DFT results

formula  case  method  remark  shortest Hf–O bond [Å]  max. Hf-O bond distance [Å]  r(Hf_surf–Cl_ads) [Å]
clean m-HfO2(001)  surface Hf atom (bonded to 6 O, and to Cl of the adsorbate; 1.1 Å below the adsorbate-free surface's top heavy atom) beside intact adsorbed HfCl4, 0.95 nm⁻² coverage  r2SCAN+rVV10  the surface is metastable, as it has a lower form; partly dissociated, with a bond stretched by over 18%; a bond of the surface opens  1.99  2.23  2.98